Calculated properties

compound, symmetry, method, total magnetic moment per atom [Bohr magnetons per atom]
Pt3Cu2Zn, Immm, DFT-r2SCAN, 0.00